Calculated properties

SrRhAg (Imma, no. 74)
functional: DFT-r2SCAN
states at the Fermi level per eV per atom of its element (Sr 4d): 0.31
states at the Fermi level per eV per atom of its element (Rh 4d): 1.22
states at the Fermi level per eV per atom of its element (Ag 4d): 0.10

Sr2ScAlTe5 (Cmc21)
functional: r²SCAN+rVV10
calculated band gap: 1.24 eV

PtAuZn4 (C2/m, no. 12)
functional: DFT-r2SCAN
interband ε2 (0.5 eV): 60
interband ε2 (0.75 eV): 35
interband ε2 (1 eV): 24
interband ε2 (1.25 eV): 24
interband ε2 (1.5 eV): 16
interband ε2 (2 eV): 10

CaLa8Co4 (C2/m)
functional: DFT-r2SCAN
energy of formation: 0.03 eV/atom

Sr3PdIrO6 (C2/c, no. 15)
functional: DFT-HSE06
calculated least direct gap: 1.58 eV

NaWCl6 (C2/c, no. 15)
functional: r²SCAN+U+rVV10
hole mass (along b): 4.9 m_e
hole mass (along c): 6.6 m_e
hole mass (along a): 12 m_e

La4Al2O9 (P21/c)
functional: r²SCAN shifted to the HSE06 gap
refractive index at 589 nm (at 5° from c): 1.88
refractive index at 589 nm (along b): 1.89
refractive index at 589 nm (nearly perpendicular to the bc plane): 1.90

NbV2Sn (Ama2, no. 40)
functional: DFT-r2SCAN
resistivity times mean free path along worst axis: 27.6 ×10⁻¹⁶ Ω m²
spin polarisation of current: -49 %

KCaVO4 (Cmcm)
functional: r²SCAN + spin-orbit coupling
r2SCAN gap with the coupling: 4.08 eV

K2HfBr4Cl2 (C2/m, no. 12)
functional: r²SCAN+rVV10
mean electron mass: 1.80 m_e

Ni2RhInB (P4/mmm, no. 123)
functional: DFT-r2SCAN
permittivity at 633 nm (ε1): -0.97
permittivity at 633 nm (ε2): 15

Sr2YPdO6 (Fm-3m, no. 225)
functional: DFT-r2SCAN
states at the Fermi level per eV per atom of its element (Sr 4d): 0.068
states at the Fermi level per eV per atom of its element (Y 4d): 0.019
states at the Fermi level per eV per atom of its element (Pd 4d): 1.11
states at the Fermi level per eV per atom of its element (O 2p): 0.51

SrYb2SbBr3 (P4/mmm, no. 123)
functional: r²SCAN+rVV10
hole mass (in the ab plane): 3.8 m_e
hole mass (along c): 16 m_e

La6Mg23N (Fm-3m, no. 225)
functional: DFT-r2SCAN
elastic constant (C11): 65.6 GPa
elastic constant (C12): 29.3 GPa
elastic constant (C44): 33.2 GPa

SrAu4Zn (C2/m)
functional: DFT-r2SCAN
mean Bader basin volume (Sr): 18.9 Å³
mean Bader basin volume (Au): 23.5 Å³
mean Bader basin volume (Zn): 13.9 Å³

C10H9N3OS (P-1, no. 2)
functional: r²SCAN+rVV10
mean Bader charge (C): 0.23 e
mean Bader charge (H): 0.22 e
mean Bader charge (O): -1.27 e
mean Bader charge (N): -1.01 e
mean Bader charge (S): 0.00 e

Nb3FeB7 (Cmcm, no. 63)
functional: DFT-r2SCAN
remark: metallic, and in good metals electrons carry most of the heat
bulk over shear modulus: 1.39
longitudinal sound speed: 9.17 km/s
transverse sound speed: 5.56 km/s
mean sound speed: 6.14 km/s
Debye temperature: 878 K
minimum lattice thermal conductivity: 2.6 W/(m K)

La2AuAs (Cmcm, no. 63)
functional: r²SCAN+rVV10
colour CIELAB (L*): 65
colour CIELAB (a*): -4
colour CIELAB (b*): -1
colour CIELAB (C*): 5

CsNpBr4 (Cmcm, no. 63)
functional: r²SCAN+rVV10 shifted to the HSE06 gap
onset of direct absorption at 1 per μm: 4.50 eV
calculated onset above band gap: 0.75 eV
onset of direct absorption at 10 per μm: 4.66 eV
direct absorption at 589 nm: 0.00 per μm
efficiency of an ideal solar cell 0.5 μm thick by direct absorption: 0.1 %

Zr2TaMo3 (R-3m)
functional: DFT-r2SCAN
volume: 18.7 Å³/atom

Y2NiIr3P4 (P-4m2, no. 115)
functional: DFT-r2SCAN
mean Bader basin volume (Y): 14.3 Å³
mean Bader basin volume (Ni): 12.6 Å³
mean Bader basin volume (Ir): 19.2 Å³
mean Bader basin volume (P): 14.9 Å³

Sr3LaMnCrO8 (Amm2, no. 38)
functional: r²SCAN+U
mean electron mass: 0.71 m_e

titanite-type NaFe(AsO4)F
functional: DFT-HSE06
sizes of the largest moments within atomic spheres (Fe): 4.08 μB

AgZn6Al2 (C2/m, no. 12)
functional: DFT-r2SCAN
resistivity times mean free path along worst axis: 14.7 ×10⁻¹⁶ Ω m²